Simulation summary

| Formula | Space group | Method | Result | expt. |
|---|---|---|---|---|
| orthorhombic K2UOS3 | Immm | r2SCAN+rVV10 shifted to the HSE06 gap | n(0) 2.39; ε_inf 5.73; optical constant n at 589 nm 2.84; long-wavelength Δn 0.446; refractive-index anisotropy at 589 nm 1.002; direct optical absorption onset E_onset at 1 μm⁻¹ 1.71 eV | - |
| CsBiMgSe3 | P21/m | r2SCAN+rVV10 shifted to the HSE06 gap | n(0) 2.55; ε_inf 6.50; optical constant n at 589 nm 2.86; long-wavelength Δn 0.265; refractive-index anisotropy at 589 nm 0.448; direct optical absorption onset E_onset at 1 μm⁻¹ 2.55 eV | - |
| monoclinic B4PoO8 | C2/c | r2SCAN shifted to the HSE06 gap with spin–orbit coupling | n(0) 1.99; ε_inf 3.95; optical constant n at 589 nm 2.03; long-wavelength Δn 0.116; refractive-index anisotropy at 589 nm 0.129; Vd 31 | - |
| monoclinic Bi2O2S | C2/c | r2SCAN shifted to the HSE06 gap | n(0) 2.79; ε_inf 7.80; optical constant n at 589 nm 3.21; long-wavelength Δn 0.370; refractive-index anisotropy at 589 nm 0.768; direct optical absorption onset E_onset at 1 μm⁻¹ 2.24 eV | - |
| triclinic CuC3NH4I | P-1 | r2SCAN+rVV10 shifted to the HSE06 gap | n(0) 2.03; ε_inf 4.13; optical constant n at 589 nm 2.18; long-wavelength Δn 0.238; refractive-index anisotropy at 589 nm 0.391; direct optical absorption onset E_onset at 1 μm⁻¹ 2.40 eV | - |
| orthorhombic BiSc2RuO8 | Cmmm | r2SCAN shifted to the HSE06 gap | n(0) 2.69; ε_inf 7.22; optical constant n at 589 nm 2.98; long-wavelength Δn 0.607; refractive-index anisotropy at 589 nm 0.896; direct optical absorption onset E_onset at 1 μm⁻¹ 1.56 eV | - |
| orthorhombic FrLa2CuS4 | Cmcm | r2SCAN+rVV10 shifted to the HSE06 gap | n(0) 2.36; ε_inf 5.56; optical constant n at 589 nm 2.52; long-wavelength Δn 0.122; refractive-index anisotropy at 589 nm 0.174; direct optical absorption onset E_onset at 1 μm⁻¹ 3.18 eV | - |
| C12H13ClN2OS | P-1 | r2SCAN+rVV10 shifted to the HSE06 gap | n(0) 1.78; ε_inf 3.18; optical constant n at 589 nm 1.83; long-wavelength Δn 0.135; refractive-index anisotropy at 589 nm 0.150; Vd 24 | - |
| orthorhombic PbB2S4 | Cccm | r2SCAN shifted to the HSE06 gap | n(0) 2.58; ε_inf 6.67; optical constant n at 589 nm 2.76; long-wavelength Δn 0.065; refractive-index anisotropy at 589 nm 0.112; Vd 12 | - |
| Be2I3Cl | Cm | r2SCAN+rVV10 shifted to the HSE06 gap | n(0) 1.89; ε_inf 3.59; optical constant n at 589 nm 1.94; long-wavelength Δn 0.078; refractive-index anisotropy at 589 nm 0.085; Vd 30 | - |
| FrCuPaS3 | Cmcm | r2SCAN+rVV10 shifted to the HSE06 gap | n(0) 2.26; ε_inf 5.10; optical constant n at 589 nm 2.41; long-wavelength Δn 0.209; refractive-index anisotropy at 589 nm 0.314; direct optical absorption onset E_onset at 1 μm⁻¹ 2.27 eV | - |
| monoclinic Sn(SeO3)2 | P2_1/c | r2SCAN shifted to the HSE06 gap | n(0) 1.84; ε_inf 3.38; optical constant n at 589 nm 1.87; long-wavelength Δn 0.140; refractive-index anisotropy at 589 nm 0.149; Vd 36 | - |
| monoclinic C13H8O3S | C2/c | r2SCAN+rVV10 shifted to the HSE06 gap | n(0) 1.91; ε_inf 3.63; optical constant n at 589 nm 1.98; long-wavelength Δn 0.476; refractive-index anisotropy at 589 nm 0.566; Vd 15 | - |
| orthorhombic BaSr2MoN4 | Pmn2_1 | r2SCAN shifted to the HSE06 gap | n(0) 2.30; ε_inf 5.27; optical constant n at 589 nm 2.43; long-wavelength Δn 0.037; refractive-index anisotropy at 589 nm 0.047; Vd 13 | - |
| rhombohedral Na4In3GaO8 | R-3m | r2SCAN shifted to the HSE06 gap | n(0) 1.84; ε_inf 3.40; optical constant n at 589 nm 1.88; long-wavelength Δn 0.078; refractive-index anisotropy at 589 nm 0.084; Vd 31 | - |
| monoclinic Ru(TeO3)2 | P2_1/c | r2SCAN shifted to the HSE06 gap | n(0) 2.15; ε_inf 4.62; optical constant n at 589 nm 2.39; long-wavelength Δn 0.132; refractive-index anisotropy at 589 nm 0.092; direct optical absorption onset E_onset at 1 μm⁻¹ 2.14 eV | - |
| cubic Cs2SnGeBr6 | Fm-3m | r2SCAN+rVV10 shifted to the HSE06 gap | n(0) 2.61; ε_inf 6.79; optical constant n at 589 nm 2.85; direct optical absorption onset E_onset at 1 μm⁻¹ 0.81 eV; calculated onset energy in excess of the band gap Eg 0.04 eV; direct optical absorption onset E_onset at 10 μm⁻¹ 1.88 eV | - |
| cubic Sc3Ga5O12 | Ia-3d | r2SCAN shifted to the HSE06 gap | n(0) 1.95; ε_inf 3.81; optical constant n at 589 nm 1.99; Vd 41; direct optical absorption onset E_onset at 1 μm⁻¹ 5.65 eV; calculated onset energy in excess of the band gap Eg 0.20 eV | - |
| triclinic C16H14BrNO2S2 | P-1 | r2SCAN+rVV10 shifted to the HSE06 gap | n(0) 1.85; ε_inf 3.41; optical constant n at 589 nm 1.93; long-wavelength Δn 0.217; refractive-index anisotropy at 589 nm 0.290; Vd 10 | - |
| rhombohedral Na3Ag3W2O6F6 | R-3 | r2SCAN shifted to the HSE06 gap | n(0) 1.85; ε_inf 3.43; optical constant n at 589 nm 1.90; long-wavelength Δn 0.152; refractive-index anisotropy at 589 nm 0.174; Vd 25 | - |
| orthorhombic Ca5Zr3F22 | P2_12_12 | r2SCAN shifted to the HSE06 gap | n(0) 1.55; ε_inf 2.39; optical constant n at 589 nm 1.55; long-wavelength Δn 0.030; refractive-index anisotropy at 589 nm 0.030; Vd 89 | - |
| monoclinic RaGd2F8 | C2/m | r2SCAN shifted to the HSE06 gap | n(0) 1.55; ε_inf 2.41; optical constant n at 589 nm 1.56; long-wavelength Δn 0.016; refractive-index anisotropy at 589 nm 0.016; Vd 110 | - |
| FrGeCl3 | R3m | r2SCAN+rVV10 shifted to the HSE06 gap | n(0) 2.00; ε_inf 3.99; optical constant n at 589 nm 2.12; long-wavelength Δn 0.041; refractive-index anisotropy at 589 nm 0.054; direct optical absorption onset E_onset at 1 μm⁻¹ 2.64 eV | - |
| triclinic Ag2CuMgCl6 | P1 | r2SCAN shifted to the HSE06 gap | n(0) 2.08; ε_inf 4.32; optical constant n at 589 nm 2.41; long-wavelength Δn 0.394; refractive-index anisotropy at 589 nm 0.661; direct optical absorption onset E_onset at 1 μm⁻¹ 1.99 eV | - |
| hexagonal NaCe3GeS7 | P6_3 | r2SCAN shifted to the HSE06 gap | n(0) 2.30; ε_inf 5.29; optical constant n at 589 nm 2.38; long-wavelength Δn 0.021; refractive-index anisotropy at 589 nm 0.028; Vd 22 | - |
| orthorhombic Fr2NiSe2 | Immm | r2SCAN+rVV10 shifted to the HSE06 gap | n(0) 2.35; ε_inf 5.52; optical constant n at 589 nm 2.55; long-wavelength Δn 0.483; refractive-index anisotropy at 589 nm 0.696; direct optical absorption onset E_onset at 1 μm⁻¹ 2.56 eV | - |
| tetragonal CaGeP2 | I-42d | r2SCAN shifted to the HSE06 gap | n(0) 2.98; ε_inf 8.88; optical constant n at 589 nm 3.38; long-wavelength Δn 0.198; refractive-index anisotropy at 589 nm 0.179; direct optical absorption onset E_onset at 1 μm⁻¹ 2.50 eV | - |
| monoclinic Fr5BrF4 | C2/m | r2SCAN+rVV10 shifted to the HSE06 gap | n(0) 1.64; ε_inf 2.70; optical constant n at 589 nm 1.66; long-wavelength Δn 0.014; refractive-index anisotropy at 589 nm 0.015; Vd 52 | - |
| monoclinic BaLaSb2Te6 | P2_1/c | r2SCAN+rVV10 shifted to the HSE06 gap | n(0) 4.44; ε_inf 19.7; optical constant n at 589 nm 4.17; long-wavelength Δn 1.415; refractive-index anisotropy at 589 nm 1.123; direct optical absorption onset E_onset at 1 μm⁻¹ 0.93 eV | - |
| monoclinic C9H10ClNO3 | Cc | r2SCAN+rVV10 shifted to the HSE06 gap | n(0) 1.74; ε_inf 3.01; optical constant n at 589 nm 1.77; long-wavelength Δn 0.123; refractive-index anisotropy at 589 nm 0.132; Vd 30 | - |
| hexagonal Rb2ThF6 | P-62m | r2SCAN shifted to the HSE06 gap | n(0) 1.51; ε_inf 2.27; optical constant n at 589 nm 1.52; long-wavelength Δn 0.004; refractive-index anisotropy at 589 nm 0.004; Vd 95 | - |
| chalcopyrite ZnSnAs2 | I-42d | r2SCAN+rVV10 shifted to the HSE06 gap | n(0) 3.52; ε_inf 12.4; optical constant n at 589 nm 4.35; long-wavelength Δn 0.028; refractive-index anisotropy at 589 nm 0.028; direct optical absorption onset E_onset at 1 μm⁻¹ 0.82 eV | electronic permittivity 13 (in the basal plane) |